Q: What does PBEsol on r²SCAN geometries give for Ge at an Cu site in a-Cu50Zr50 (arithmetic mean over sites) (remark: not checked against measurements; a learned potential made the glass; some hops end in hardly any well; only 2 sites gave a value; sites were chosen for an easy hop of the host's atom)?
A: The barrier to jump into a neighbouring Cu vacancy is 0.21 eV.